r²SCAN+rVV10 gives a shorted capacitor of polar (Pca21) HfO2 (111) between Ru(0001) electrodes (6 cation planes thick, hcp Ru strained to fit the film, abrupt single-domain model, polarization counted from cubic fluorite, with 1 O removed for each outermost cation at its top interface, polarized toward the top interface) (remark: not checked against measurements) an out-of-plane electric field in the film (negative if it opposes the polarization) of -2.6 MV/cm.
r²SCAN+rVV10 gives ferroelectric orthorhombic (Pca2_1) ZrO<sub>2</sub>(001) sandwiched between short-circuited Si-terminated NiSi<sub>2</sub>(001) electrodes (ferroelectric: 8 cation layers, single domain, electrodes: fluorite-type NiSi<sub>2</sub> strained to the ferroelectric, interfaces: abrupt, polarization reference: cubic fluorite) (remark: not checked against measurements; the electrode is strained by up to 5.8%; an electrode reconstructed) an out-of-plane electric field in the film (negative if it opposes the polarization) of -0.6 MV/cm.
LDA on r²SCAN+rVV10 geometries predicts that a short-circuited RuAl/KNbO<sub>3</sub>/RuAl (001) heterostructure with Ru-terminated RuAl and with KNbO<sub>3</sub> in the tetragonal P4mm phase (film 16 cation planes thick, bottom/top terminal layers NbO<sub>2</sub>/KO, CsCl-type RuAl electrodes adopting the film's in-plane lattice parameter, abrupt, single-domain, polarization directed away from the upper interface) (remark: not checked against measurements; the electrode is strained by up to 5.8%; sensitive to the k-mesh; carriers spilled into the film in r2SCAN+rVV10, so barriers and fields reflect a pinned band edge, not the interface) has an out-of-plane electric field in the film (negative if it opposes the polarization) of -1.5 MV/cm.
r²SCAN+rVV10 predicts that a wurtzite-type Ga<sub>0.67</sub>Sc<sub>0.33</sub>N(0001) capacitor with Rh-terminated RhAl(001) electrodes at zero bias (single-domain ordered alloy film of 8 cation planes, less abundant cation in zigzag chains, atomically sharp contacts to CsCl-type RhAl strained to the film) (remark: not checked against measurements) has an out-of-plane electric field in the film (negative if it opposes the polarization) of -2.7 MV/cm.
r²SCAN+rVV10 predicts that the Pt(111)/w-AlN(0001)/Pt(111) capacitor in short circuit (8 cation planes thick, fcc Pt strained to fit the film, abrupt single-domain model, with 1/3 N removed for each outermost cation at its top interface, polarized away from the top interface) (remark: not checked against measurements; an electrode reconstructed) has an out-of-plane electric field in the film (negative if it opposes the polarization) of 2.9 MV/cm.
RPBE on r²SCAN+rVV10 geometries gives a shorted BaTiO<sub>3</sub>-based FeCAP (P4mm phase, (001) orientation) with Pt(001) electrodes (17 cation layers with BaO termination, fcc Pt coherently strained to the film in-plane, ideal abrupt interfaces, single domain, full Pb substitution of the outermost cation plane at the top interface, polarization directed toward the bottom interface) (remark: not checked against measurements) an out-of-plane electric field in the film (negative if it opposes the polarization) of 0.8 MV/cm.
TASK on r²SCAN+rVV10 geometries gives a wurtzite-type Al<sub>0.67</sub>Sc<sub>0.33</sub>N(0001) capacitor with Ti-terminated TiN(111) electrodes at zero bias (8 cation planes thick, ordered alloy with zigzag chains of the rarer cation, rock-salt TiN strained to fit the film, abrupt single-domain model, with 1/3 N removed and 1/3 O added for each outermost cation at its top interface, polarized away from the top interface) (remark: not checked against measurements; the electrode is strained by up to 5.6%) an out-of-plane electric field in the film (negative if it opposes the polarization) of 8.5 MV/cm.
RPBE on r²SCAN+rVV10 geometries predicts that a shorted capacitor of polar (Pca21) ZrO2 (001) between Ti-ended TiC(111) electrodes (8 cation planes thick, rock-salt TiC strained to fit the film, abrupt single-domain model, polarization counted from cubic fluorite) (remark: not checked against measurements; the film became distorted at an interface) has an out-of-plane electric field in the film (negative if it opposes the polarization) of -0.7 MV/cm.